Calculations on the H<sub>i</sub>-Y<sub>Hf</sub> associate in monoclinic hafnium oxide (net magnetization 1 μB (q = -1), 0 μB (q = -2), metastable geometry for q = -2) with DD-r²SCAN (remark: one charge is never the lowest (negative U); a lower electronic state was found; the pair isn't bound at some charges; such barriers missed their lab check, and real ones can be far lower) yield a classical electron-capture energy barrier from the crossing of the configuration-coordinate curves, initial charge -1 of 0.07 eV and a nonradiative electron capture barrier in the Marcus approximation, charge state -1 before capture of 0.08 eV.

Calculations on the Cl<sub>C</sub>-C<sub>Si</sub> associate in 4H-silicon carbide (hk configuration, C(h) and Si(k) sites, total magnetic moment 1 μ_B for q = 0 and 0 μ_B for q = -1) with DD-r²SCAN (remark: the same atoms are lower as another defect; depends on the cell's size; such barriers missed their lab check, and real ones can be far lower) yield a classical electron-capture energy barrier from the crossing of the configuration-coordinate curves, initial charge 0 of 0.00 eV and a nonradiative electron capture barrier in the Marcus approximation, charge state 0 before capture of 0.01 eV.